First-principles data

Task: estimate the DFT (r2SCAN) result for AlInY (P-6m2, no. 187).
Answer: reflection dip wavelength λ_dip 600 nm and R_min at the reflectivity dip 52 %

Q: What does hybrid DFT (HSE06) give for Mo6Fe4Zn3O24 (P-1, no. 2)?
A: The calculated direct gap Eg^dir is 1.65 eV.

Task: estimate the DFT (r2SCAN) result for InAu4Sc (C2/m, no. 12).
Answer: interband imaginary permittivity ε″ at 0.5 eV 47, interband imaginary permittivity ε″ at 0.75 eV 37, interband imaginary permittivity ε″ at 1 eV 29, interband imaginary permittivity ε″ at 1.25 eV 23, interband imaginary permittivity ε″ at 1.5 eV 32 and interband imaginary permittivity ε″ at 2 eV 24

Task: estimate the DFT (r2SCAN) result for InHo2Ge2 (P4/mbm, no. 127).
Answer: DOS(EF) 0.44 per eV per atom

Q: What does DFT (r2SCAN) give for EuNa4Ge2S6 (C2, no. 5)?
A: The electron effective mass in a direction tilted 7 degrees from the a axis is 0.65 m₀, the conduction-band effective mass along b is 0.66 m₀ and the effective mass of electrons at an angle of 7° to the normal of the ab plane is 2.2 m₀.

Task: estimate the r²SCAN+rVV10 result for Sn5Sb4Se (I4/mmm).
Answer: ħω_p (intraband, unscreened) 6.74 eV, lowest principal unscreened plasma frequency 6.15 eV, lowest plasmon energy 14.95 eV, plasmonic quality factor −ε1/ε2 at 633 nm 0.95, solar absorptivity of the opaque material 21 % and visible transmittance T_vis at a film thickness of 10 nm 13 %

Task: estimate the DFT (r2SCAN) result for ZrCu2BaS4 (I222, no. 23).
Answer: bulk modulus divided by modulus of rigidity 2.84, vl 3.45 km/s, transverse sound velocity 1.69 km/s, mean sound velocity vm 1.89 km/s, Debye temperature 195 K and minimum phonon thermal conductivity 0.45 W/m-K

Q: What does DFT (r2SCAN) give for Al4Ga3AgSr2 (P-4m2, no. 115)?
A: The average Bader charge of Sr is 1.34 e, the average Bader charge of Ag is -1.29 e, the average Bader charge of Ga is -1.66 e and the average Bader charge of Al is 0.90 e.